Computed values

Crystal, Space group, System, Method, Remark, Result
InGaZnO4, P2/m, "Zn on In's site, with its cations ordered, on the In site with 6 O neighbours at a mean 2.19 Å, net spin 2 μB at charge +1 and 1 μB at charge 0", DD-r²SCAN, -, (0/+1) CTL above the VBM 0.68 eV; (0/+1) CTL below the CBM 3.40 eV
α-quartz SiO2, P3221, "Hf on Si's site next to a vacancy of O, net spin 0 μB at charge +2 and 1 μB at charge +1, in a metastable form at charge +1", DFT-HSE06, it has rearranged away from the named sites; one charge is never the lowest (negative U); an unsure charge correction, total mass-weighted distortion ΔQ (+2/+1) 23.66 amu^½ Å; maximum ionic displacement between the +2 and +1 charge states 1.69 Å